Computed values

Q: What does r2SCAN give for ScTi₅ [P6̄2m]?
A: The elastic constant (C11) is 152 GPa, the elastic constant (C12) is 62.9 GPa, the elastic constant (C13) is 49.3 GPa, the elastic constant (C33) is 157 GPa and the elastic constant (C44) is 49.6 GPa.

Q: What does r2SCAN give for MgZn11Ga [C2/m]?
A: The elastic constant (C11) is 93.5 GPa, the elastic constant (C12) is 65.2 GPa, the elastic constant (C13) is 67.7 GPa, the elastic constant (C22) is 124 GPa, the elastic constant (C23) is 63.5 GPa and the elastic constant (C33) is 120 GPa.